Computed values

SCAN run on TiO2(B) (C2/m), (100) surface, 17.5 Å film finished: electron affinity = 4.69 eV; vs measured: TiO2 (phase not stated): electron affinity 3.9 eV
PBEsol run on trigonal In₃P₂As(112̄0) surface (P3m1, #156), 10.5 Å thin film finished: electron affinity = 4.15 eV
HSE06@PBE run on rhombohedral Bi₂SSeTe (R3m, #160), two-dimensional crystal, 1L (remark: doubtful) finished: electron affinity = 4.74 eV
PBE run on orthorhombic perovskite sodium tantalate(001) surface (Pnma, #62), 8.3 Å thin film finished: electron affinity = 3.80 eV
PBEsol run on monoclinic HfO2 (P21/c), (010) surface, 5.2 Å film finished: electron affinity = 1.95 eV; vs measured: HfO2 (phase not stated): electron affinity 2.7 eV
rSCAN run on rhombohedral MoSeTe (R3m, #160), two-dimensional crystal, 1L (remark: doubtful) finished: electron affinity = 4.27 eV
HSE06 run on gallium oxide, film, in (100) orientation,, thickness of about 12 Å, with substitution of the outermost Ga by In finished: electron affinity = 4.22 eV
PBEsol+D3(BJ)+U run on H2ZnO2 (P-3m1), sheet, 3 layers finished: electron affinity = 1.30 eV
PBEsol run on LiGaO2 (Pna21), (100) surface, 5.4 Å film finished: electron affinity = 2.56 eV
PBE run on rock-salt scandium nitride(001) surface, 8.9 Å thin film finished: electron affinity = 3.48 eV
PBEsol run on wurtzite boron nitride(101̄0) surface, 11.0 Å thin film finished: electron affinity = 2.72 eV; vs measured: BN (cubic, F-43m): electron affinity -0.3 eV
WC run on trigonal Al₃NPAs(112̄0) surface (P3m1, #156), 3.7 Å thin film finished: electron affinity = 3.88 eV
PBEsol run on trigonal GaAl₂PAs₂(112̄0) surface (P3m1, #156), 7.9 Å thin film finished: electron affinity = 4.30 eV
PBEsol run on orthorhombic gold(III) oxide(010) surface (Fdd2, #43), 9.6 Å thin film finished: electron affinity = 6.34 eV
PBE+D3 run on zinc telluride(110) surface, 4.4 Å thin film finished: electron affinity = 3.01 eV; vs measured: ZnTe (cubic, F-43m): electron affinity 3.5 eV
revPBE run on YSc2AlN4 (Cm), (010) surface, 6.3 Å film finished: electron affinity = 1.57 eV